DFT results

According to r2SCAN, cubic Se (selenium) in Pm-3m (at a pressure of 1.5 GPa) has a DOS near E_F (about ±0.2 eV) of 0.463 states/eV per atom and an avg. Fermi velocity v_F of 16.80 10⁵ m/s. According to PET-MAD-S 1.6+D3(BJ) (machine-learned potential), CsGeN in P4/nmm has a ΔH_f of 0.1 eV/atom. According to EAM (force field), monoclinic Co3Ni2Pt in P2/m has a lowest Γ-point phonon frequency excluding acoustic modes (imaginary reported as negative) of 85.85 1/cm. At the PET-OMat-S (machine-learned potential) level, tetragonal CdKNaS4Sn in I-4 shows a lowest Γ-point phonon frequency excluding acoustic modes (imaginary reported as negative) of 65.29 1/cm. At the HSE06 level, tetragonal Co2Ga2Sc in I4/mmm shows a DOS near E_F (about ±0.2 eV) of 0.412 states/eV per atom. According to HSE06, rhombohedral Al2Ga3PSb4 in R3m (-3.6% strain applied along the [11-20] axis) has a calculated bandgap of 0.0 eV. According to HSE12, NaLi2AcP2 in P-3m1 has a calculated smallest valence-to-conduction band gap at the same k-point of 2.085 eV and a median ħω of optical transitions of 5.045 eV. According to PBEsol, trigonal BaO8TiV2 in P-3m1 has a B_0 of 76 GPa. According to PBEsol, L21-AlNi2Ti has a DOS near E_F (about ±0.2 eV) of 0.855 states/eV per atom and an avg. Fermi velocity v_F of 2.895 10⁵ m/s. At the HSE06 level, trigonal AlNaSe2 in P-3m1 shows a ΔH_f of -1.1 eV/atom. According to HSE06, CsRb2I3Br6 in C2/m has a lattice constant a of 17.80 Å, a b of 6.608 Å, a unit-cell parameter c of 8.728 Å, a mass density of 3.948 g/cc, an average nearest-neighbor distance ⟨d_NN⟩ of 2.967 Å and a β (conventional cell) of 107.5 deg. According to LDA, orthorhombic TiSiO4 (titanium orthosilicate) in Cmmm (remark: without LO-TO splitting) has a highest phonon wavenumber at q = 0 (without LO–TO splitting) of 875 1/cm. At the r2SCAN level, tetragonal Cu2LiSc2 in I4/mmm shows a DOS near E_F (about ±0.2 eV) of 0.427 states/eV per atom, a modulus of rigidity (Hill average) of 32.06 GPa, a Young's modulus (Voigt–Reuss–Hill average) of 80.54 GPa, an elastic stiffness coefficient c11 of 96.67 GPa, an elastic stiffness coefficient c12 of 48.55 GPa and an elastic stiffness coefficient c13 of 39.57 GPa. According to r2SCAN, tetragonal Hf2PtW in P4/mmm has an elastic stiffness coefficient c13 of 132.2 GPa, an elastic stiffness coefficient c33 of 291.9 GPa, an elastic stiffness coefficient c44 of 73.21 GPa, a Hill-averaged Poisson ratio of 0.336, a longitudinal wave speed c_L in a polycrystal of 4.101 km/s and a polycrystalline transverse sound velocity of 2.037 km/s. According to PBEsol, rhombohedral CrF6Ni in R-3 has a calculated bandgap of 0.0 eV. At the r2SCAN+D3(BJ) level, monoclinic As2S3Sb2Te3 in P2/m shows a mass density of 5.581 g/cc, an average nearest-neighbor distance ⟨d_NN⟩ of 2.697 Å, a lattice constant a of 6.728 Å, a b of 3.953 Å, a unit-cell parameter c of 9.936 Å and a β (conventional cell) of 100.8 deg.